## α-cristobalite SiO2(101) with 4.9 single silanols per nm², HfCl4 adsorbed, 1.63 nm² cell, gas at 10 Pa
transition-state theory on r2SCAN+rVV10 results
remark: not checked against measurements
log10 of the equilibrium fractional coverage by the intact molecule, ignoring reactions (250 °C): -3.2